Calculated properties

We ran vdW-DF-cx on a (100)-oriented film of Cs2F5MoO (~10 Å thick ({110} of the parent cubic lattice), outermost F replaced by Cl) and found that its CBM depth below vacuum is 4.24 eV.

When the (100) surface of CdHg2Se2Te (Cmc2_1) (slab thickness = 13.2 Å) is calculated with r2SCAN, the CBM depth below vacuum is 4.56 eV.

When the (001) surface of Gd2ZrO5 (Cmcm) (16.3 Å film) is calculated with r2SCAN, the CBM depth below vacuum is 0.96 eV.

We ran r²SCAN+SOC on the (100) surface of beryllium copper bromide BeCu2Br4 (I-42m) (slab thickness = 11.2 Å) and found that its CBM depth below vacuum is 3.21 eV.

When the (100) surface of CsNa2TaS4 (I-42m) (14.4 Å film) is calculated with PBEsol, the CBM depth below vacuum is 3.68 eV.

When the (110) surface of As2In3Sb (Cmc2_1) (slab thickness = 4.3 Å) is calculated with HSE06, the CBM depth below vacuum is 3.23 eV.

We ran N12 on the (001) surface of Ca2NF (Fd-3m) (9.9 Å film) and found that its CBM depth below vacuum is 1.31 eV.

We ran r2SCAN on the (001) surface of CoGeTe (Pbca) (slab thickness = 11.0 Å) and found that its CBM depth below vacuum is 4.75 eV.

We ran HSE06 on the (100) surface of zircon-type gadolinium vanadate (slab thickness = 10.8 Å) and found that its CBM depth below vacuum is 4.04 eV.

We ran HSE06 on the (010) surface of As3Ga5NP (Imm2) (slab thickness = 7.6 Å) and found that its CBM depth below vacuum is 4.32 eV.

When a (11-20)-oriented film of lead tin telluride PbSnTe2 (~9 Å thick ({110} of the parent cubic lattice), outermost Te replaced by S) is calculated with HSE06, the CBM depth below vacuum is 3.46 eV.

When the (010) surface of rubidium selenide Rb2Se5 (C2/m) (slab thickness = 12.7 Å) is calculated with r2SCAN, the CBM depth below vacuum is 3.41 eV.